Relaxed structures from a DFT study of Be on Si's site at the Frank partial of interstitial type in Si (Fd-3m)

They can include metastable forms and reference structures, such as a clean host or a free molecule. Learned potentials proposed many of the starting structures, and made any amorphous part.

The defect in the dipole's cell (BeSi623), relaxed in r2SCAN:
624
Lattice="20.0514 -20.3168 -0.0005 20.2121 20.3168 -0.0013 0 0 15.3992" pbc="T T T"
Si 25.361 -12.389 0.02
Si 18.651 -9.759 0.019
Si 14.116 -9.173 0.002
Si 20.899 -9.008 0.039
Si 14.132 -6.779 0.042
Si 25.566 6.779 0.038
Si 18.793 9.029 0.038
Si 25.58 9.171 0
Si 21.043 9.774 0.017
Si 14.331 12.41 0.02
Si 25.374 -10.045 0.058
Si 27.659 -9.514 0.102
Si 27.653 -7.13 0.118
Si 20.921 -6.657 0.079
Si 29.917 -6.546 0.129
Si 23.199 -5.968 0.099
Si 16.366 -5.901 0.067
Si 23.241 -3.593 0.139
Si 16.378 -3.52 0.118
Si 11.796 -2.817 0.12
Si 18.656 -2.738 0.128
Si 21.035 2.752 0.127
Si 27.919 2.809 0.108
Si 23.316 3.53 0.115
Si 16.45 3.607 0.14
Si 23.328 5.911 0.065
Si 16.493 5.984 0.1
Si 9.777 6.565 0.131
Si 18.771 6.676 0.078
Si 12.04 7.149 0.119
Si 12.036 9.533 0.101
Si 14.32 10.066 0.058
Si 29.935 -4.146 0.175
Si 25.526 -2.884 0.166
Si 18.705 -0.365 0.191
Si 20.98 0.379 0.191
Si 14.164 2.896 0.167
Si 9.758 4.166 0.177
Si 25.509 -0.464 0.28
Si 14.171 0.473 0.279
Si 11.911 -0.297 0.425
Si 27.766 0.302 0.419
Si 8.297 -1.344 1.472
Si 31.411 1.358 1.478
Si 6.008 -1.14 1.598
Si 33.702 1.165 1.571
Si 35.829 -1.931 1.732
Si 33.719 -1.095 1.692
Si 5.95 1.122 1.655
Si 3.84 1.956 1.738
Si 22.075 18.35 1.729
Si 19.926 19.161 1.745
Si 19.757 -19.144 1.758
Si 17.578 -15.987 1.844
Si 6.384 -4.776 1.838
Si 8.501 -3.641 1.838
Si 37.831 1.992 1.753
Si 33.333 4.766 1.83
Si 22.125 16.008 1.834
Si 24.121 -16.062 1.87
Si 19.769 -15.198 1.859
Si 26.444 -13.251 1.945
Si 13.095 -13.222 1.859
Si 19.761 -12.868 1.899
Si 15.27 -12.233 1.887
Si 21.994 -12.141 1.92
Si 15.275 -9.877 1.925
Si 10.81 -9.587 1.888
Si 17.502 -9.019 1.946
Si 10.855 -7.205 1.886
Si 33.331 -4.727 1.902
Si 35.623 -4.232 1.875
Si 31.209 3.648 1.852
Si 6.365 4.739 1.898
Si 28.86 7.171 1.868
Si 22.192 9.032 1.945
Si 28.897 9.561 1.877
Si 24.423 9.884 1.922
Si 17.695 12.177 1.91
Si 24.428 12.241 1.885
Si 19.934 12.89 1.896
Si 26.613 13.213 1.863
Si 13.248 13.265 1.947
Si 19.928 15.221 1.852
Si 28.74 -10.436 2.03
Si 22.012 -9.806 1.961
Si 24.287 -9.179 1.986
Si 30.997 -7.485 2.039
Si 24.306 -6.816 2.021
Si 17.517 -6.657 1.988
Si 26.585 -6.197 2.046
Si 12.975 -6.037 1.97
Si 19.779 -5.881 2.007
Si 12.964 -3.599 2.034
Si 19.809 -3.517 2.049
Si 15.224 -2.737 2.05
Si 24.475 2.747 2.044
Si 19.882 3.533 2.048
Si 26.743 3.6 2.022
Si 19.913 5.898 2.006
Si 26.725 6.035 1.964
Si 13.107 6.212 2.047
Si 22.177 6.67 1.986
Si 15.387 6.832 2.021
Si 8.695 7.5 2.041
Si 15.407 9.197 1.985
Si 17.679 9.836 1.956
Si 10.953 10.451 2.03
Si 26.62 -3.79 2.081
Si 28.897 -3.145 2.133
Si 22.097 -2.785 2.067
Si 22.118 -0.408 2.124
Si 17.566 0.424 2.124
Si 17.594 2.801 2.067
Si 10.792 3.156 2.136
Si 13.07 3.803 2.083
Si 15.3 -0.341 2.176
Si 24.383 0.352 2.176
Si 28.812 -0.709 2.414
Si 10.872 0.716 2.426
Si 8.82 -0.074 3.336
Si 30.859 0.083 3.326
Si 5.03 -1.934 3.545
Si 34.656 1.937 3.533
Si 32.525 -1.584 3.602
Si 2.875 -1.162 3.645
Si 7.148 1.592 3.578
Si 20.77 -18.342 3.686
Si 36.837 -1.137 3.66
Si 2.852 1.152 3.668
Si 36.811 1.176 3.655
Si 18.922 18.358 3.68
Si 20.84 -16 3.778
Si 23.055 -15.262 3.799
Si 16.474 -15.226 3.769
Si 16.434 -12.906 3.81
Si 23.082 -12.948 3.842
Si 18.647 -12.098 3.827
Si 11.958 -10.244 3.813
Si 9.705 -6.551 3.801
Si 5.181 -4.225 3.755
Si 9.724 -4.158 3.787
Si 32.243 -3.871 3.82
Si 7.446 3.878 3.819
Si 29.969 4.162 3.789
Si 34.521 4.226 3.756
Si 29.993 6.549 3.802
Si 32.13 7.706 3.788
Si 25.58 9.173 3.849
Si 27.747 10.228 3.807
Si 21.046 12.114 3.825
Si 27.786 12.596 3.79
Si 23.261 12.917 3.807
Si 16.611 12.967 3.842
Si 23.223 15.239 3.764
Si 16.641 15.28 3.8
Si 18.858 16.016 3.776
Si 25.36 -12.391 3.871
Si 25.373 -10.047 3.908
Si 18.65 -9.758 3.869
Si 14.116 -9.169 3.852
Si 20.898 -9.008 3.889
Si 14.132 -6.776 3.892
Si 20.92 -6.657 3.929
Si 23.199 -5.968 3.949
Si 16.366 -5.9 3.916
Si 23.329 5.912 3.914
Si 16.493 5.985 3.949
Si 18.771 6.678 3.927
Si 25.567 6.781 3.886
Si 18.793 9.031 3.886
Si 21.045 9.773 3.867
Si 14.32 10.061 3.909
Si 14.333 12.404 3.871
Si 27.656 -9.517 3.952
Si 27.651 -7.135 3.967
Si 29.914 -6.553 3.979
Si 29.931 -4.157 4.022
Si 23.24 -3.592 3.988
Si 16.378 -3.519 3.967
Si 25.525 -2.884 4.015
Si 11.796 -2.817 3.97
Si 18.656 -2.737 3.978
Si 18.705 -0.364 4.041
Si 20.979 0.381 4.041
Si 21.036 2.754 3.976
Si 27.899 2.821 3.965
Si 14.164 2.896 4.017
Si 23.317 3.532 3.963
Si 16.451 3.608 3.99
Si 9.758 4.164 4.027
Si 9.776 6.562 3.981
Si 12.04 7.146 3.969
Si 12.036 9.529 3.951
Si 25.515 -0.462 4.125
Si 14.171 0.474 4.129
Si 11.911 -0.298 4.275
Si 27.776 0.305 4.264
Si 8.292 -1.347 5.323
Si 31.391 1.351 5.308
Si 33.679 1.149 5.432
Si 6.003 -1.141 5.451
Si 33.733 -1.111 5.523
Si 5.951 1.121 5.511
Si 19.75 -19.144 5.603
Si 35.843 -1.939 5.59
Si 3.842 1.954 5.598
Si 37.816 1.984 5.589
Si 22.083 18.349 5.582
Si 19.937 19.161 5.601
Si 24.123 -16.063 5.72
Si 17.569 -15.992 5.687
Si 19.763 -15.202 5.705
Si 13.085 -13.211 5.714
Si 19.758 -12.871 5.748
Si 15.266 -12.231 5.737
Si 10.811 -9.585 5.738
Si 10.855 -7.204 5.736
Si 6.385 -4.782 5.69
Si 33.327 -4.728 5.747
Si 35.621 -4.238 5.721
Si 8.5 -3.644 5.689
Si 31.196 3.645 5.687
Si 6.366 4.738 5.748
Si 33.314 4.78 5.686
Si 28.842 7.205 5.735
Si 28.889 9.582 5.739
Si 24.428 12.241 5.737
Si 19.937 12.887 5.748
Si 26.617 13.205 5.716
Si 19.934 15.218 5.705
Si 22.129 16.007 5.685
Si 26.444 -13.252 5.795
Si 21.991 -12.143 5.77
Si 15.273 -9.875 5.774
Si 22.011 -9.808 5.811
Si 24.285 -9.181 5.835
Si 17.501 -9.018 5.796
Si 17.516 -6.656 5.838
Si 12.975 -6.036 5.82
Si 26.72 6.042 5.817
Si 22.179 6.671 5.837
Si 22.193 9.033 5.796
Si 15.408 9.195 5.836
Si 17.682 9.826 5.812
Si 24.425 9.883 5.774
Si 17.702 12.161 5.771
Si 13.249 13.263 5.795
Si 28.739 -10.438 5.88
Si 30.997 -7.488 5.888
Si 24.305 -6.817 5.87
Si 26.584 -6.199 5.895
Si 19.778 -5.881 5.857
Si 26.619 -3.792 5.93
Si 12.964 -3.598 5.885
Si 19.809 -3.517 5.898
Si 22.096 -2.785 5.916
Si 15.224 -2.737 5.899
Si 24.468 2.749 5.897
Si 17.595 2.802 5.917
Si 19.883 3.536 5.898
Si 26.729 3.605 5.879
Si 13.07 3.802 5.933
Si 19.914 5.902 5.857
Si 13.107 6.211 5.897
Si 15.387 6.831 5.872
Si 8.695 7.499 5.891
Si 10.953 10.449 5.88
Si 28.896 -3.148 5.979
Si 22.119 -0.408 5.972
Si 15.3 -0.34 6.027
Si 17.566 0.424 5.974
Si 24.385 0.353 6.022
Si 10.792 3.155 5.986
Si 28.808 -0.711 6.26
Si 10.875 0.715 6.275
Si 8.824 -0.075 7.184
Si 30.857 0.077 7.162
Si 5.026 -1.933 7.399
Si 32.53 -1.583 7.437
Si 7.155 1.592 7.428
Si 34.653 1.943 7.374
Si 20.748 -18.343 7.54
Si 2.868 -1.162 7.504
Si 36.841 -1.134 7.514
Si 2.836 1.152 7.521
Si 36.808 1.179 7.502
Si 18.925 18.36 7.532
Si 20.838 -16.001 7.624
Si 23.054 -15.263 7.647
Si 16.473 -15.224 7.614
Si 5.179 -4.224 7.606
Si 9.725 -4.16 7.638
Si 29.97 4.157 7.632
Si 34.52 4.23 7.599
Si 29.993 6.546 7.648
Si 32.126 7.712 7.643
Si 23.221 15.24 7.618
Si 16.641 15.282 7.648
Si 18.858 16.018 7.624
Si 16.434 -12.904 7.657
Si 23.081 -12.949 7.691
Si 25.36 -12.391 7.72
Si 18.647 -12.097 7.676
Si 11.956 -10.24 7.666
Si 18.65 -9.757 7.718
Si 14.116 -9.168 7.703
Si 20.898 -9.008 7.739
Si 14.132 -6.776 7.742
Si 9.707 -6.553 7.653
Si 32.243 -3.869 7.667
Si 7.447 3.879 7.67
Si 25.567 6.781 7.743
Si 18.793 9.033 7.744
Si 25.581 9.172 7.704
Si 21.044 9.775 7.719
Si 27.748 10.225 7.675
Si 21.045 12.116 7.679
Si 14.333 12.406 7.721
Si 27.787 12.594 7.651
Si 23.26 12.918 7.659
Si 16.611 12.968 7.693
Si 25.373 -10.048 7.758
Si 27.657 -9.517 7.801
Si 27.651 -7.135 7.816
Si 20.92 -6.657 7.778
Si 29.914 -6.552 7.827
Si 23.198 -5.969 7.799
Si 16.366 -5.9 7.767
Si 23.239 -3.593 7.838
Si 16.379 -3.519 7.817
Si 11.796 -2.817 7.82
Si 18.657 -2.737 7.828
Si 21.036 2.754 7.828
Si 27.897 2.822 7.813
Si 23.317 3.531 7.818
Si 16.451 3.608 7.84
Si 23.33 5.912 7.767
Si 16.493 5.985 7.8
Si 9.777 6.563 7.831
Si 18.771 6.679 7.781
Si 12.04 7.147 7.819
Si 12.036 9.53 7.801
Si 14.32 10.062 7.758
Si 29.931 -4.156 7.869
Si 25.524 -2.885 7.863
Si 18.706 -0.364 7.891
Si 20.981 0.381 7.89
Si 14.165 2.897 7.867
Si 9.759 4.165 7.877
Si 25.51 -0.463 7.972
Si 14.171 0.474 7.979
Si 11.912 -0.298 8.125
Si 27.768 0.305 8.106
Si 31.398 1.344 9.132
Si 8.297 -1.346 9.172
Si 6.009 -1.141 9.299
Si 33.686 1.173 9.283
Si 35.837 -1.928 9.441
Si 33.733 -1.09 9.357
Si 5.952 1.122 9.357
Si 3.842 1.955 9.442
Si 22.068 18.352 9.441
Si 19.725 -19.143 9.462
Si 17.573 -15.988 9.529
Si 6.384 -4.776 9.54
Si 8.501 -3.643 9.539
Si 37.785 1.99 9.452
Si 31.206 3.635 9.524
Si 33.324 4.776 9.536
Si 22.123 16.01 9.538
Si 19.917 19.163 9.465
Si 24.121 -16.062 9.57
Si 19.766 -15.2 9.551
Si 26.444 -13.251 9.644
Si 13.088 -13.215 9.563
Si 19.759 -12.869 9.597
Si 15.268 -12.232 9.586
Si 21.992 -12.142 9.619
Si 15.274 -9.876 9.624
Si 10.812 -9.59 9.593
Si 17.502 -9.018 9.646
Si 10.856 -7.207 9.589
Si 33.331 -4.724 9.593
Si 35.623 -4.229 9.567
Si 6.365 4.739 9.598
Si 28.863 7.165 9.605
Si 22.192 9.032 9.647
Si 28.9 9.558 9.602
Si 24.423 9.884 9.625
Si 17.693 12.181 9.632
Si 24.428 12.242 9.587
Si 19.933 12.893 9.601
Si 26.613 13.213 9.567
Si 13.249 13.268 9.643
Si 19.926 15.224 9.559
Si 28.74 -10.435 9.73
Si 22.011 -9.807 9.66
Si 24.286 -9.18 9.684
Si 30.998 -7.484 9.737
Si 24.305 -6.817 9.72
Si 17.517 -6.656 9.687
Si 26.583 -6.199 9.744
Si 12.976 -6.038 9.671
Si 19.779 -5.881 9.707
Si 12.964 -3.6 9.735
Si 19.81 -3.517 9.748
Si 15.224 -2.737 9.75
Si 19.882 3.534 9.749
Si 26.74 3.6 9.736
Si 19.914 5.898 9.708
Si 26.725 6.034 9.672
Si 13.107 6.212 9.747
Si 22.177 6.67 9.688
Si 15.387 6.833 9.722
Si 8.695 7.501 9.741
Si 15.407 9.198 9.687
Si 17.678 9.839 9.668
Si 10.954 10.452 9.73
Si 26.616 -3.794 9.779
Si 28.891 -3.149 9.824
Si 22.097 -2.785 9.766
Si 22.12 -0.408 9.822
Si 17.567 0.423 9.824
Si 24.474 2.747 9.751
Si 17.594 2.801 9.767
Si 10.793 3.157 9.836
Si 13.07 3.803 9.783
Si 15.301 -0.341 9.877
Si 24.386 0.351 9.873
Si 28.786 -0.717 10.099
Si 10.875 0.717 10.125
Si 8.824 -0.073 11.034
Si 30.845 0.051 10.967
Si 5.031 -1.931 11.246
Si 32.528 -1.567 11.275
Si 2.876 -1.159 11.35
Si 7.153 1.594 11.277
Si 34.538 1.927 11.284
Si 20.753 -18.339 11.382
Si 36.8 -1.105 11.376
Si 2.84 1.155 11.366
Si 36.735 1.206 11.357
Si 34.551 4.222 11.433
Si 18.889 18.373 11.397
Si 20.836 -15.997 11.475
Si 23.053 -15.261 11.497
Si 16.49 -15.22 11.46
Si 16.44 -12.902 11.506
Si 23.082 -12.946 11.541
Si 18.65 -12.094 11.526
Si 11.956 -10.252 11.518
Si 9.706 -6.551 11.503
Si 5.179 -4.221 11.455
Si 9.725 -4.159 11.487
Si 32.26 -3.855 11.515
Si 7.447 3.88 11.519
Si 30.032 4.067 11.518
Si 30.018 6.489 11.526
Si 32.132 7.694 11.498
Si 27.744 10.232 11.517
Si 21.045 12.116 11.527
Si 27.785 12.599 11.495
Si 23.26 12.919 11.508
Si 23.221 15.241 11.466
Si 16.619 15.328 11.52
Si 18.846 16.03 11.479
Si 25.362 -12.388 11.57
Si 25.376 -10.043 11.607
Si 18.652 -9.755 11.567
Si 14.116 -9.175 11.554
Si 20.9 -9.007 11.588
Si 14.132 -6.78 11.592
Si 20.921 -6.656 11.628
Si 23.199 -5.968 11.648
Si 16.365 -5.902 11.617
Si 23.328 5.911 11.616
Si 16.493 5.984 11.65
Si 18.771 6.677 11.629
Si 25.565 6.779 11.591
Si 18.793 9.03 11.59
Si 25.58 9.172 11.552
Si 21.043 9.775 11.568
Si 14.32 10.067 11.609
Si 14.33 12.412 11.572
Si 16.599 13.001 11.557
Si 27.661 -9.511 11.651
Si 27.656 -7.126 11.666
Si 29.922 -6.54 11.676
Si 29.94 -4.137 11.717
Si 23.241 -3.593 11.688
Si 16.378 -3.521 11.667
Si 25.526 -2.884 11.714
Si 11.796 -2.817 11.67
Si 18.656 -2.738 11.677
Si 18.706 -0.365 11.741
Si 20.981 0.379 11.74
Si 21.035 2.752 11.677
Si 27.913 2.807 11.669
Si 14.164 2.896 11.717
Si 23.316 3.53 11.667
Si 16.45 3.607 11.689
Si 9.759 4.166 11.726
Si 9.777 6.565 11.681
Si 12.041 7.149 11.668
Si 12.037 9.533 11.652
Si 25.512 -0.464 11.826
Si 14.172 0.473 11.829
Si 11.912 -0.297 11.975
Si 27.771 0.303 11.96
Si 8.297 -1.344 13.021
Si 31.557 1.131 12.984
Si 6.009 -1.139 13.148
Si 5.951 1.123 13.206
Be 33.741 1.353 13.151
Si 19.728 -19.137 13.298
Si 35.693 -1.78 13.291
Si 33.54 -0.874 13.253
Si 3.842 1.956 13.29
Si 37.785 1.985 13.286
Si 22.077 18.352 13.282
Si 19.931 19.169 13.302
Si 24.121 -16.061 13.419
Si 17.57 -15.991 13.387
Si 19.763 -15.201 13.405
Si 13.103 -13.216 13.417
Si 19.759 -12.87 13.447
Si 15.278 -12.233 13.438
Si 10.812 -9.589 13.44
Si 10.857 -7.206 13.437
Si 6.384 -4.776 13.389
Si 33.318 -4.717 13.448
Si 35.578 -4.129 13.424
Si 8.501 -3.641 13.388
Si 31.358 3.512 13.376
Si 6.365 4.74 13.447
Si 33.391 4.776 13.385
Si 28.851 7.182 13.434
Si 28.895 9.568 13.438
Si 24.428 12.242 13.436
Si 19.933 12.892 13.447
Si 26.613 13.214 13.415
Si 19.927 15.224 13.403
Si 22.124 16.01 13.385
Si 26.444 -13.25 13.494
Si 21.993 -12.141 13.469
Si 15.279 -9.877 13.475
Si 22.013 -9.806 13.51
Si 24.288 -9.178 13.535
Si 17.505 -9.017 13.496
Si 17.518 -6.656 13.538
Si 12.976 -6.038 13.52
Si 26.723 6.033 13.517
Si 22.177 6.67 13.536
Si 22.192 9.032 13.495
Si 15.406 9.198 13.535
Si 17.679 9.833 13.511
Si 24.422 9.884 13.473
Si 17.696 12.172 13.47
Si 13.248 13.272 13.495
Si 28.74 -10.434 13.58
Si 30.997 -7.48 13.587
Si 24.307 -6.814 13.57
Si 26.588 -6.194 13.595
Si 19.779 -5.88 13.557
Si 26.624 -3.787 13.63
Si 12.965 -3.599 13.584
Si 19.81 -3.517 13.598
Si 22.097 -2.786 13.616
Si 15.224 -2.738 13.599
Si 24.472 2.746 13.598
Si 17.594 2.801 13.617
Si 19.882 3.533 13.598
Si 26.74 3.596 13.581
Si 13.07 3.803 13.632
Si 19.913 5.898 13.556
Si 13.107 6.212 13.596
Si 15.386 6.833 13.571
Si 8.696 7.502 13.59
Si 10.954 10.455 13.579
Si 28.904 -3.14 13.679
Si 22.12 -0.409 13.672
Si 15.3 -0.341 13.726
Si 17.566 0.423 13.673
Si 24.386 0.351 13.724
Si 10.792 3.157 13.686
Si 28.791 -0.703 13.961
Si 10.875 0.717 13.974
Si 8.824 -0.073 14.883
Si 30.821 0.079 14.909
Si 34.639 1.871 15.022
Si 5.03 -1.93 15.094
Si 7.153 1.594 15.126
Si 20.75 -18.339 15.227
Si 32.48 -1.573 15.185
Si 2.875 -1.159 15.197
Si 36.82 -1.114 15.203
Si 2.837 1.155 15.211
Si 36.815 1.199 15.23
Si 18.904 18.364 15.221
Si 20.837 -15.997 15.326
Si 23.053 -15.261 15.347
Si 16.48 -15.233 15.324
Si 5.179 -4.221 15.304
Si 9.725 -4.158 15.336
Si 30.039 4.083 15.296
Si 34.549 4.177 15.307
Si 30.015 6.499 15.326
Si 32.131 7.699 15.339
Si 27.785 12.599 15.342
Si 23.221 15.241 15.314
Si 16.621 15.322 15.329
Si 18.85 16.023 15.323
Si 16.438 -12.911 15.36
Si 23.082 -12.947 15.391
Si 18.649 -12.099 15.377
Si 11.956 -10.248 15.365
Si 9.706 -6.551 15.351
Si 32.251 -3.869 15.374
Si 7.447 3.88 15.369
Si 27.744 10.232 15.361
Si 21.045 12.116 15.374
Si 23.26 12.919 15.356
Si 16.601 12.996 15.38
